Calculated properties

crystal & symmetry & system & functional & result \\
\hline
Hf6GaSb2 & P-62m, #189 & (10-10)-oriented surface, film thickness 19.4 Å & optB86b-vdW & work function 4.0 eV \\
Sc6GeTe5 & C2/m & (010) surface, 18.3 Å film & r2SCAN & average nearest-neighbor distance ⟨d_NN⟩ 2.760 Å; extent of the slab's atomic coordinates along the surface normal 16.86 Å; smallest interatomic separation 2.578 Å \\